When an O atom (neighbours Zn at 1.99 Å (which has 4 O), In at 2.08 Å (5 O), In at 2.08 Å (5 O); 2.75 Å from the defect) at an O vacancy (charge 0; the missing O was bonded to 1 In and 2 Ga; nearest metals Ga at 1.6 Å, Ga at 1.6 Å, In at 2.1 Å, Zn at 3.2 Å and In at 3.2 Å) in amorphous In-Ga-Zn oxide (In:Ga:Zn = 2:1:1) (1 eV broadening, energy scale calibrated to ZnO's measured peak) is calculated with LAK with a full core hole on r2SCAN geometries (remark: not checked against measurements; a learned potential made the glass), the O K-edge absorption intensity at the top of peak 1 of 3 (as a cross section) is 0.69 Mb, the X-ray absorption cross-section σ at the 2nd of 3 O K-edge peaks is 0.97 Mb and the O K-edge XANES intensity at the top of peak 3 of 3 (as a cross section) is 0.78 Mb. When an O atom (of a hydroxyl; neighbours In at 2.23 Å (which has 5 O), In at 2.26 Å (5 O), Zn at 2.37 Å (4 O); H at 0.966 Å; 0.97 Å from the defect) at interstitial H (charge +1; as a hydroxyl; nearest metals In at 2.7 Å, In at 2.8 Å, Zn at 2.9 Å, In at 3.2 Å and In at 3.6 Å) in reduced-density amorphous InGaZnO$_4$ (ρ = 4.75 g cm⁻³) (1 eV broadening, energies calibrated against the measured ZnO peak) is calculated with r2SCAN with half a core hole (remark: not checked against measurements; a learned potential made the glass; includes a lasting rearrangement of the glass), the O K-edge absorption intensity at the top of peak 1 of 2 (as a cross section) is 1.27 Mb and the X-ray absorption cross-section σ at the 2nd of 2 O K-edge peaks is 0.82 Mb.